In3GaSe3S (space group P3m1), -1% biaxial strain in the (0001) plane by PBE+D3(BJ) => electron effective mass 0.10 m_e
SnSiO4 (space group F-43m), at 5 GPa by GGA-PBE => electron effective mass 0.50 m_e
ordered WS0.75SeTe0.25 (space group Cm, #8) by GFN1-xTB (tight binding) (remark: doubtful: it relaxed to a cell whose proportions differ from the given one's by over 8%) => electron effective mass 0.63 m_e
KInTe2 (space group I4/mcm) by GLLB-SC => electron effective mass 0.28 m_e
tetragonal Zn3P2 by GGA-PBEsol (remark: doubtful: the gap is so narrow that the bands may be inverted) => electron effective mass 0.15 m_e
AgAlO2 (space group R3m, #160) by GGA-PBE => electron effective mass 0.31 m_e
ordered MoS0.5Se1.5, two-dimensional crystal by LDA (VWN) => electron effective mass 0.50 m_e
Pb3HfTi2O9 (space group Cmmm, #65), at a pressure of 2 GPa by DFT-LDA => electron effective mass 0.68 m_e